Computed values

r2SCANh run on monoclinic PbS2O7 in C2, #5 finished: formation energy = -1.42 eV per atom
DFT (PBE) run on tetragonal Na4UO5 in I4/m, #87 finished: volume = 13.7 Å³ per atom
DFT (r2SCAN) run on BaTiSe3 in Cmc21 finished: net magnetic moment = 0.00 μB per atom
hybrid DFT (HSE06) run on BaY2NiO5 in Immm finished: narrowing of the HSE06 gap on aligning the spins = 0.65 eV, HSE06 gap with parallel spins = 3.02 eV
DFT (r2SCAN) run on cubic TlBiF6 in Fm-3m, #225 finished: computed band gap = 1.85 eV
DFT (r2SCAN) run on Li3FeZrN3 in R3m finished: largest atomic moment = 2.84 μB, magnetisation = 0.00 T, size of the spin polarisation at Fermi level = 0.0 %, lead of parallel spins over the best other order = -184 meV per magnetic atom
DFT (r2SCAN) run on orthorhombic Li3Al2H8(BH4) in Pnma, #62 finished: volume = 12.8 Å³ per atom
DFT (r2SCAN) run on triclinic Ag3F8 in P-1, #2 finished: energy above competing phases = 11 meV/atom
r2SCAN+rVV10 run on trigonal LiBe2PCl2 in P-3m1, #164 finished: density = 2.25 g/cm³, energy above competing phases = 71 meV/atom, cohesive energy = 3.80 eV/atom
DFT (PBE) run on cubic Tm3GaN in Pm-3m, #221 finished: density = 9.71 g/cm³, energy above competing phases = -11 meV/atom, states at Fermi level = 0.36 per eV per atom
r2SCAN+rVV10 run on tetragonal Rb2SrV4O12 in P4/mmm, #123 finished: formation energy = -2.70 eV per atom
DFT (r2SCAN) run on orthorhombic La2Pt2Zn in Immm, #71 finished: density = 10.68 g/cm³, energy above competing phases = 78 meV/atom, cohesive energy = 5.15 eV/atom, states at Fermi level = 0.68 per eV per atom
DFT (r2SCAN) run on YOsAl in Pnma, no spin finished: formation energy = -0.47 eV per atom
DFT (PBE) run on trigonal CsBe2F5 in P31m, #157 finished: formation energy = -3.19 eV per atom
DFT (r2SCAN) run on monoclinic Sr2YAgSe4 in C2/m, #12 finished: net magnetic moment = 0.00 μB per atom
DFT (r2SCAN) run on hexagonal Tb3HO4 in P-6m2, #187 finished: formation energy = -3.16 eV per atom
HSEsol run on rhombohedral NaAlS2 in R-3m, #166 finished: volume = 17.5 Å³ per atom
hybrid DFT (HSE06) run on orthorhombic NaAs2F7 in Pnnm, #58 finished: computed band gap = 6.58 eV
r2SCAN+U run on SrMn3O4 in R-3m (remark: the magnetic order is undecided) finished: largest atomic moment = 4.30 μB, magnetisation = 0.00 T, lead of parallel spins over the best other order = -50 meV per magnetic atom
r2SCAN+U run on tetragonal Sr2FeRuO6 in I4/m, #87 finished: volume = 12.1 Å³ per atom
DFT (r2SCAN) run on orthorhombic RhPtB in Fdd2, #43 finished: density = 13.97 g/cm³, energy above competing phases = -37 meV/atom, cohesive energy = 6.11 eV/atom, states at Fermi level = 0.46 per eV per atom
DFT (r2SCAN) run on tetragonal La2GeAs in I41/amd, #141 finished: computed band gap = 0.00 eV
DFT (r2SCAN) run on cubic K2RuSbO6 in P23, #195 finished: density = 4.53 g/cm³, energy above competing phases = 20 meV/atom, cohesive energy = 4.32 eV/atom
r2SCAN+rVV10 run on orthorhombic CmBO3 in P212121, #19 finished: formation energy = -3.19 eV per atom